We ran DFT-PBEsol on TiMo<sub>3</sub>N<sub>2</sub> in Imm2, No. 44 (+2.25% shear, axes [010] and [100]) and found that its density of states within about 0.2 eV of the Fermi level is 0.386 states/eV per atom, its energy relative to the unstrained cell is 3.094 meV/atom and its shear stress is 3.784 GPa.
When Hf3CN2 in P-3m1 is calculated with TPSS, the density of states within about 0.2 eV of the Fermi level is 0.267 states/eV per atom.
We ran WC on IrCuAl<sub>4</sub> in P4/mmm, No. 123 and found that its density of states within about 0.2 eV of the Fermi level is 0.414 states/eV per atom.
We ran DFT (r2SCAN) on NbMoRuCo in Pmmm, No. 47 and found that its density of states within about 0.2 eV of the Fermi level is 1.004 states/eV per atom and its mean Fermi velocity is 4.717 10⁵ m/s.